Computed values

compound & space group & system & functional & remark & ΔE_sub [eV] \\
\hline
TaAs & I41md, no. 109 & Pb substitutional on Ta (Pb_Ta), 1 out of 18 & PBEsol & - & 4.65 \\
NbAu2 & P6/mmm, no. 191 & Sb substitutional on Au (Sb_Au), 1 out of 18 & r2SCAN+rVV10 & doubtful: it includes the strain energy of another functional's geometry & 1.59 \\
InAl3P4 & P-4m2, no. 115 & Sn substitutional on In (Sn_In), 1 out of 4 & LAK & doubtful: it includes the strain energy of another functional's geometry & 1.99 \\
Sr2Ni4SnAs3 & P-4m2, no. 115 & Ga substitutional on Sn (Ga_Sn), 1 out of 4 & PBEsol & - & -0.34 \\
PbO2 & Pnma & Ga substituting for Pb, 1 in 8 & HSE06 & doubtful: it includes the strain energy of another functional's geometry & 0.16 \\
AgInTe2 & I-42d, no. 122 & Pt substitutional on In (Pt_In), 1 out of 8 & PET-OMAD-S (machine-learned potential) & - & 1.64 \\
CoGaSn & F-43m, no. 216 & Pb substitutional on Ga (Pb_Ga), 1 out of 8 & rev-vdW-DF2 & doubtful: it includes the strain energy of another functional's geometry & 1.39 \\
Rb2InBiBr6 & R3, no. 146 & Ba substitutional on Rb (Ba_Rb) (site 1 of 2), 1 out of 6 & PBEsol & - & -0.50 \\
MgNiO2 & Pmmm, no. 47 & Cl substitutional on O (Cl_O) (next to 4 Mg and 2 Ni), 1 out of 24 & PBEsol & - & 4.05 \\
Hf2TiSSe5 & P3m1, no. 156 & As substitutional on S (As_S), 1 out of 4 & r2SCAN+D3(BJ)-ATM+SOC & doubtful: it includes the strain energy of another functional's geometry & 2.74 \\
Mo2PtC & P-3m1, no. 164 & S substitutional on C (S_C), 1 out of 9 & WC & doubtful: it includes the strain energy of another functional's geometry & 1.81 \\
Cu4TeSe5 & Pmmn & Sb substituting for Se (next to 4 Cu), 1 in 20 & WC & doubtful: it includes the strain energy of another functional's geometry & 0.94 \\
D024 TiPt3 & P63/mmc & Sr substituting for Ti (site 2 of 2), 1 in 12 & PET-OMat-S (machine-learned potential) & - & 1.92 \\
ZnWO4 & P2/c, no. 13 & Zr substitutional on W (Zr_W), 1 out of 8 & PBEsol & - & 1.37 \\
B1 InAs & - & S substitutional on As (S_As), 1 out of 16 & HSE06 & - & -1.34 \\
Pt9Pd2Au & P4/mmm, no. 123 & Zn substitutional on Pt (Zn_Pt) (site 3 of 4), 1 out of 36 & r²SCAN & - & -1.35 \\